First-principles data

FeCo4 (I4/m), (101) surface, 7.6 Å film; r2SCAN+rVV10; net spin moment: 2.13 Bohr magnetons per atom
PtAg3, (11-20) film, about 8 Å thick ({110} on the underlying cubic axes); r²SCAN (remark: doubtful); electronic density of states near the Fermi level (within about 0.2 eV): 0.415 states/eV per atom
Co3GaAl3 (R-3m), Pb_Ga, 1/4 substitution; HSE; electronic density of states near the Fermi level (within about 0.4 eV): 0.277 states/eV per atom; spin polarisation near the Fermi level: 19.13 %; total spin magnetic moment of the cell: 6.458 μ_B; largest local spin magnetic moment μ_spin: 0.836 μ_B
Ti6AlAs2 (P-62m), Cd_Al, 25% Cd-doped; HSE; electronic density of states near the Fermi level (within about 0.4 eV): 0.447 states/eV per atom
Au5Ga2Pb2 (C2/m); r²SCAN; electronic density of states near the Fermi level (within about 0.4 eV): 0.329 states/eV per atom
Fe2TlSe2 (100) (I4/mmm), 7.2 Å slab; PET-OMat-S (machine-learned potential); surface energy γ: 0.46 J/m²
ordered In0.25Ga0.75P0.25As0.75 (010) (P1), 8.1 Å slab; r²SCAN; surface energy γ: 0.65 J/m²
K2AuI5 (C2/m); GGA-PBEsol (remark: doubtful); hole effective mass (harmonic mean over directions): 0.169 m₀
Ti7VC4 (R3m), Zr substituting for Ti (site 2 of 3), 7.14% Zr; r²SCAN; a-axis lattice constant: 6.090 Å; unit-cell parameter c: 14.93 Å; average distance from the dopant site to its 3 nearest neighbors: 2.243 Å; ΔV/V (per-atom volumes): 2.135 %
Ba3Zn4Ge2 (C2/m), neutral Ge vacancy, 27-atom cell, from the pure elements; r²SCAN; energy of formation: 1.93 eV
SrLaZn2Si2 (P-3m1); PET-OMat-S (machine-learned potential); bulk modulus B: 61 GPa
Rh4Co (I4/m); HSE; net spin moment: 0.76 Bohr magnetons per atom